DFT results

When SrMgZnN2 (space group I4mm) is calculated with DFT (r2SCAN), the formation energy per atom is -0.45 eV/atom.

When ScTaO4 (space group P21/c, no. 14) is calculated with WC (remark: doubtful: it includes the strain energy of another functional's geometry), the formation energy per atom is -3.23 eV/atom.

When Zn2SbTe (space group Amm2, no. 38) is calculated with DFT (r2SCAN), the formation energy per atom is -0.05 eV/atom.

We ran RPA@r2SCAN on LiHf2N3 (space group P-3m1, no. 164) and found that its formation energy per atom is -1.62 eV/atom.

We ran DFT (r2SCAN) on YBiO4 (space group C2/c, no. 15) and found that its formation energy per atom is -2.21 eV/atom.

We ran DFT (r2SCAN) on Sc2B3C (space group Imm2, no. 44) and found that its formation energy per atom is -0.84 eV/atom.

We ran r2SCAN+SOC on TaNb2W3 (space group Amm2, no. 38) and found that its formation energy per atom is -0.06 eV/atom.

When LiCN (space group Pmmn, no. 59) is calculated with hybrid DFT (HSE06), the formation energy per atom is -0.24 eV/atom. Measurements on LiCN (Pnma) find a formation enthalpy of -121 kJ/mol.